Simulation summary

Calculations on BaCa5O8Zr in Immm with HSE06 yield a calculated energy gap of 5.06 eV.

With vdW-DF2, we obtain for Cs3K2AuBi2 in R-3m a calculated minimum vertical band gap of 0.690 eV.

Calculations on TiSn3Se8 in P-3m1 with r2SCAN+rVV10 (remark: doubtful: the gap is so narrow that the bands may be inverted) yield a directionally averaged hole effective mass (harmonic mean) of 0.702 m_e.

Calculations on Mg3S4Se2Zn3 in P3m1 (+2% axial strain in the [1-100] direction) with PET-MAD-S 1.6 (machine-learned potential) yield an atomic volume of 22.4 A^3/atom.

With PBEsol, we obtain for C2Cr2MoW in Pm a K0 of 314 GPa.

Calculations on CuP2U in P4/nmm with PBEsol (remark: without LO-TO splitting) yield a highest phonon wavenumber at q = 0 (without LO–TO splitting) of 350 cm^-1.

With MACE-MPA-0 (machine-learned potential), we obtain for GeMnZr in I4/mmm a G_Hill of 66.66 GPa, a Young's modulus E in the Hill approximation of 166.5 GPa, an elastic constant C11 of 163.4 GPa, an elastic constant C12 of 78.95 GPa, an elastic constant C13 of 74.00 GPa and an elastic constant C33 of 219.5 GPa.

Calculations on FeCo2Pt5 in Cmmm with BEEF-vdW yield a magnetic moment of 1.05 μB/atom.

With AM05, we obtain for ordered InAs0.5Sb0.5 in Pmn21 (remark: doubtful: it includes the strain energy of another functional's geometry) a ΔE vs. Pmc21 order of 4.040 meV per atom.

Calculations on Fe2IrZn in Cmmm (uud spin arrangement) with HSE06 (remark: doubtful) yield a ΔE vs. the FM-start solution of 109.7 meV per Fe atom.

Calculations on C2Mo2N3Ti3 in R3m (pressure: 5 GPa) with r2SCAN yield an a of 3.001 Å, a lattice constant c of 37.48 Å, a ρ_calc of 6.845 g/cm3, a ⟨dNN⟩ of 2.120 Å and a mean Ti-site bond distance (CN = 6) of 2.117 Å.

Calculations on Cd4SnSiO8 in P2/m (at 3 GPa) with optB88-vdW (remark: doubtful) yield a directionally averaged hole effective mass (harmonic mean) of 4.787 m_e.